Computed values

NH₃-assisted hydrolysis of the Si–N bond in the silicon nitride cluster model Si(NHSiH₃)₂(NH₂)-NH₂ in aqueous solution (3 additional explicit H₂O, etchant at 1 mol L⁻¹, associative reaction path) was studied in ωB97M-V/SMD//B3LYP-D4 (remark: this method missed its lab check; in ωB97M-V/SMD it lies below a neighboring minimum, so is no barrier from that side), where its ΔG(TS2, 2 H transfers) vs. separated reactants at 25 °C equals 67.7 kJ mol⁻¹ and its relative Gibbs energy of TS3 (Si-N scission, 25 °C, separated reactants = 0) equals 7.1 kJ mol⁻¹.
Within RPBE//r2SCAN+rVV10, the reaction O-H* + TiCp(OMe)3 → O-Ti(C5H5)(OMe)2* + MeOH (first ligand exchange) on α-cristobalite SiO₂(101) with a single-silanol surface concentration of 4.9 × 10¹⁴ cm⁻² (simulation cell of area 1.63 nm²) (remark: r2SCAN+rVV10 missed its lab check on barriers) is found to have an activation energy E_a measured from the adsorbed state of 0.86 eV, an energy of the transition state with respect to the infinitely separated reactants of 0.78 eV, a reverse barrier from the adsorbed products of 0.88 eV and an overall energy barrier including desorption (largest rise from any state to a subsequent one) of 0.86 eV.
Within PBEsol, Hf (P6₃/mmc) (fully relaxed (0001)[1-100] shear deformation) is found to have a τ_true(γ = 15.8%) of 5.45 GPa, a τ_true(γ = 17.5%) of 5.33 GPa and a τ_true(γ = 21%) of -0.49 GPa.
Within PBEsol on r2SCAN geometries, Ta diffusion by exchange with a vacancy in NbC (Fm-3m) (Nb-site substitutional–vacancy pair, vacancy also on the Nb site) (remark: not checked against measurements; the ideal crystal is unstable in this method) is found to have an E_b(solute–vacancy), with E_b > 0 for attraction of 0.04 eV.
Al(C2H5)Cp adsorbed on Al-terminated D023-ZrAl3(110) was studied in optB88-vdW//rev-vdW-DF2 (remark: the same calculation in rev-vdW-DF2 missed its lab check; some starts fell apart, so it may be short-lived), where its formation energy relative to Al(s), CH₄(g) and H₂(g) equals 5.85 eV.
Within LAK on r2SCAN geometries, BP (space group F-43m) doped with 6.7×10²⁰ cm⁻³ Ge occupying 1.56% of the B sublattice (periodic dopants in the neutral charge state, lattice vectors of the r2SCAN-relaxed undoped host, spin-orbit effects omitted) (remark: not checked against measurements) is found to have a M_rms·V_cell for dopant scattering of electrons (q = 0.69 Å⁻¹, states 0.04 eV from E_c) of 10 eV Å³.
The ligand transfer F* + BCl3 → Cl* + BFCl2, which hands Cl to a top Ga atom (originally bonded to 3 F and 2 O) on fluorinated β-Ga₂O₃(010) with 11.6×10¹⁴ F/cm² (cell area 1.37 nm²) was studied in rev-vdW-DF2//r2SCAN+rVV10 (remark: not checked against measurements; the ligand ends on another atom; the surface is metastable, as it has a lower form), where its ΔE_rxn from the most strongly bound state found to the separated products equals 0.60 eV.
The etch step (*Si)(*SiH)2Si• + SF4(g) → (*Si)(*SiH)2SiF + SF3(g) (the dangling bond taking F from SF4) on hydrogen-terminated silicon (110) with one Si-H bond per top-layer atom (in-plane cell area of 1.25 nm²) was studied in HSE06-D3(BJ)//r2SCAN+rVV10 with a CCSD(T) cluster correction (remark: not checked against measurements), where its binding energy of the reactant to the surface (negative if bound) equals -0.13 eV.
CH₃C(CH₃)N* → CH₃C(CH₂)N* + H*, Al/Cu-terminated η2-CuAl(001), axes b < c < a was studied in r2SCAN+rVV10//rev-vdW-DF2 (remark: the same calculation in rev-vdW-DF2 missed its lab check), where its E_TS − E_IS, with the adsorbed reactant as initial state equals 1.23 eV.
Within r2SCAN, BP (F-43m) with Ge on 1.56% of the P sites (6.7×10²⁰ cm⁻³) (periodic array of neutral dopants, at the undoped r2SCAN lattice, no spin-orbit coupling) (remark: the same calculation in HSE06 missed its lab check) is found to have a computed change in E_g on adding as many holes to the undoped host in jellium of 0.010 eV, a conductivity effective mass of the undoped host with an equal hole concentration in jellium of 0.395 m_0 and an unscreened free-carrier plasma energy of the dopant-free host under p-type jellium doping to the same carrier concentration of 1.53 eV.
the dissociation of adsorbed CH₂CHCH into adsorbed CHCHCH and H on Ni/Si-terminated NiSi(010) (b < a < c setting) was studied in r2SCAN+rVV10//rev-vdW-DF2 (remark: not checked against measurements), where its reaction energy with each species adsorbed separately equals 0.06 eV.
B diffusion along the coincidence-site-lattice interface between W(110) and N-terminated TiN(111) (surface cell ratio 14:13, misorientation 0.8°, ε1 = 0.8% and ε2 = -2.2% in TiN) was studied in PBEsol (remark: the same calculation in r2SCAN missed its lab check; an idealized interface), where its interstitial B E_m ∥ [-111] equals 2.73 eV and its interstitial B E_m ∥ [1-12] equals 2.73 eV.